r2SCAN predicts that In5Ga2Sn5 in C2/m has an E_f of 0.13 eV/atom.

r2SCAN+rVV10 gives BaSnTe3 in C2/m an E_f of -0.90 eV/atom.

r2SCAN predicts that Eu5O4(SeO3)2I3 in C2/m has an E_f of -2.23 eV/atom.

r2SCAN gives ScRuSb in Pnma an E_f of -0.76 eV/atom.

r2SCAN+U predicts that Ce2PaO4Se in P4/mmm has an E_f of -3.61 eV/atom.

r2SCAN+rVV10 predicts that KCdPuTe3 in Cmcm has an E_f of -1.14 eV/atom.

r2SCAN predicts that TcAlSi in P4/nmm has an E_f of -0.68 eV/atom.

r2SCAN+rVV10 predicts that La4BiAs2Te in P2/m has an E_f of -1.74 eV/atom.